Crystal	Space group	Method	Rigidity modulus [GPa]	Elastic modulus [GPa]
La₂Sc₂O	P4/mmm, tetragonal	r2SCAN+rVV10	40	99
InSbTe₃	P2₁/m, monoclinic	r2SCAN+rVV10	14	37
ordered Mg₀.₂₅Zn₀.₇₅Te	I4̄2m, tetragonal	r2SCAN+rVV10	21	55
SrMo₄O₁₂	Im3̄m, cubic	r2SCAN+U	128	322
Sr₃Ga₂P₄	C2/c, monoclinic	r2SCAN+rVV10	33	82
zinc-blende yttrium nitride	-	DFT-r2SCAN	34	93
NdMgCu₄	F4̄3m, cubic	DFT-r2SCAN	40	105
Ti₂Ta₃Mo₄	I4/mmm, tetragonal	DFT-r2SCAN	28	81
Y₃RuCu₂	P4/mmm, tetragonal	DFT-r2SCAN	41	106
SbAs₃Te₆	Cm, monoclinic	DFT-PBEsol	21	50
ZrAuCd	P6₃/mmc, hexagonal	DFT-r2SCAN	44	117
U₂Re₃Si₅	P4/mnc, tetragonal	DFT-r2SCAN	88	226
Mg8Pd40BiSb7	I4/mmm	DFT-r2SCAN	51	137
Pt₃Ag₂	R3̄m, rhombohedral	DFT-r2SCAN	59	161
Bi8Se3	R-3m	r2SCAN+rVV10	20	50
Mg₂IrSi	P6₃/mmc, hexagonal	DFT (LDA)	77	191